Q: What does r²SCAN give for the (130) surface of Ni5O4(AsO4)2 (space group C2/m)?
A: The surface energy is 1.2 J m⁻².

Q: What does r²SCAN give for the Ca2Rh3Al5(1 0 1) surface (space group Ibam)?
A: The surface energy is 1.2 J m⁻².

Task: estimate the r²SCAN result for the Hf4NiGa(2 2 1) surface (space group P4/mcc).
Answer: surface energy 2.1 J m⁻²

Task: estimate the r²SCAN result for the CrB-type HfAl(0 1 0) surface.
Answer: surface energy 1.9 J m⁻²

Q: What does r²SCAN give for the FeCo5Al4(1 0 5) surface (space group P4/mmm)?
A: The surface energy is 2.4 J m⁻².

Q: What does r²SCAN give for the pyrochlore Y2Mn2O7(1 1 1) surface (remark: may be polar)?
A: The surface energy is 1.4 J m⁻².

Q: What does r²SCAN give for the (-111) surface of W11Al4 (space group P-1)?
A: The surface energy is 3.0 J m⁻².

Task: estimate the r²SCAN result for the (100) surface of Y3BCl3 (space group I4132).
Answer: surface energy 0.7 J m⁻²

Task: estimate the r2SCAN+rVV10 result for the ZnBe2Te3(3 3 -1) surface (space group Cc).
Answer: surface energy 0.5 J m⁻²

Q: What does r²SCAN give for the La3Ni2Ga2(0 0 1) surface (space group Pbcm) (NM calculation)?
A: The surface energy is 1.0 J m⁻².

Task: estimate the RPBE result for the Zn2InBi5(1 1 0) surface (space group Cm).
Answer: surface energy 0.2 J m⁻²

Task: estimate the r2SCAN+rVV10 result for the ordered Hg0.25Zn0.75Se(1 1 0) surface (space group P-43m).
Answer: surface energy 0.5 J m⁻²

Task: estimate the r2SCAN+rVV10 result for the half-Heusler LiInGe(1 1 0) surface (space group F-43m).
Answer: surface energy 0.8 J m⁻²

Q: What does r²SCAN give for the ordered Sr0.5Ca0.5Al2O4(0 1 0) surface (space group P21)?
A: The surface energy is 1.5 J m⁻².

Task: estimate the r2SCAN+U+rVV10 result for the CaCu2O4(1 0 3) surface (space group I41/amd).
Answer: surface energy 0.7 J m⁻²

Task: estimate the r²SCAN result for the Ru4Ir3(10-11) surface (space group R-3m).
Answer: surface energy 3.0 J m⁻²

Task: estimate the r²SCAN result for the Ti2NiAl3(10-11) surface (space group P63/mmc).
Answer: surface energy 2.0 J m⁻²

Task: estimate the r²SCAN result for the Sc3AgN(0 0 1) surface (space group I4/mcm).
Answer: surface energy 1.4 J m⁻²

Q: What does r²SCAN give for the (110) surface of AgSn2Sb3 (space group Cc)?
A: The surface energy is 0.5 J m⁻².

Task: estimate the r²SCAN result for the FeCo2(21-30) surface (space group P-3m1).
Answer: surface energy 2.7 J m⁻²

Q: What does r²SCAN give for the (001) surface of YNb15B16 (space group Cmm2)?
A: The surface energy is 2.7 J m⁻².

Q: What does r²SCAN give for the Zr4InN2(1 3 0) surface (space group Cmcm)?
A: The surface energy is 1.5 J m⁻².

Q: What does r²SCAN give for the (10-13) surface of ZrMoN2 (space group P63/mmc)?
A: The surface energy is 1.3 J m⁻².

Task: estimate the r²SCAN result for the (101) surface of Sr4ZrN4 (space group P-1).
Answer: surface energy 0.9 J m⁻²

Q: What does r²SCAN give for the YNiAg(0 1 1) surface (space group Cmcm) (NM calculation)?
A: The surface energy is 1.2 J m⁻².

Task: estimate the r²SCAN result for the Fe2Co3Ga(0001) surface (space group P-3m1).
Answer: surface energy 2.5 J m⁻²

Q: What does r²SCAN give for the TaGe(1 1 0) surface (space group Pnma) (remark: perhaps lowered by a distortion)?
A: The surface energy is 1.6 J m⁻².

Task: estimate the r2SCAN+rVV10 result for the (101) surface of Ba2Si5N8 (space group Pmn21) (remark: perhaps lowered by a distortion).
Answer: surface energy 2.0 J m⁻²

Q: What does r²SCAN give for the (11-20) surface of Sc4TlAl (space group P-6m2)?
A: The surface energy is 1.2 J m⁻².

Task: estimate the r²SCAN result for the Ti2B3(0 1 0) surface (space group Cmcm).
Answer: surface energy 2.5 J m⁻²

Q: What does r²SCAN give for the RhRuO4(1 0 0) surface (space group Cmmm)?
A: The surface energy is 1.3 J m⁻².

Q: What does r²SCAN give for the MgNi2Ga(1 1 0) surface (space group Fm-3m) (NM calculation)?
A: The surface energy is 1.3 J m⁻².